DFT results

With LAK on r²SCAN geometries, we obtain for a Zn atom (bonded to 3 O; to 4 O without the defect; 3.24 Å from the defect) at interstitial H (charge -1; as H on metal; nearest metals Zn at 1.6 Å, Ga at 1.7 Å, Ga at 3.1 Å, Zn at 3.2 Å and Zn at 3.4 Å) in amorphous Ga-Zn oxide (Ga:Zn = 1:5) (remark: such values missed their lab check; a learned potential made the glass; usually not the lowest form at this charge) a ⁶⁷Zn quadrupole coupling constant (C_Q) of 59.6 MHz.
With r²SCAN, we obtain for a Zn atom (bonded to 3 O; to 4 O without the defect; 2.55 Å from the defect) at an O vacancy holding one H (charge +1; as H on metal; the missing O was bonded to 1 Ga and 3 Zn; nearest metals Ga at 1.9 Å, Zn at 2.0 Å, Zn at 2.5 Å, Zn at 2.6 Å and Zn at 3.5 Å) in non-crystalline Ga-Zn oxide of metal composition Ga:Zn = 1:2 (remark: such values missed their lab check; a learned potential made the glass) a ⁶⁷Zn quadrupole coupling constant (C_Q) of 50.1 MHz and an EFG asymmetry parameter η of 0.74.